First-principles data

compound	symmetry	case	theory	remark	result
FeSiB	Cmcm	-	r²SCAN	-	magnetic moment per atom 0.8 Bohr magnetons per atom
CaCo2Ni3	Cmmm	-	r²SCAN	-	cell volume per atom 14 Å3/atom
ZrNb7	R-3m	(10-11)-oriented surface	r²SCAN	-	E_surf 2.0 J/m^2
full-Heusler Co2FeAl	-	-	r²SCAN	not an altermagnet	maximum spin polarization of the current over all directions 0.00 %; maximum altermagnetic spin splitting 0.00 eV; average altermagnetic spin splitting 0.000 eV
Ag2MgScF7	Imm2	-	G₀W₀@r²SCAN	-	calculated minimum direct gap minus fundamental gap from G0W0, excluding exciton binding 0.10 eV
CaRu2Ge2	I4/mmm	-	r²SCAN	-	magnetic moment per atom 0.0 Bohr magnetons per atom
Ra4Hf3O10	I4/mmm	-	r²SCAN	-	mass density 9.70 g/cm³; signed distance to the hull of all other phases (positive above) 0 meV per atom; cohesive energy of the solid 6.60 eV atom⁻¹
nickel hydrazinium sulfate	P-1	(001)-oriented surface	r²SCAN+rVV10	-	ionization energy 5.8 eV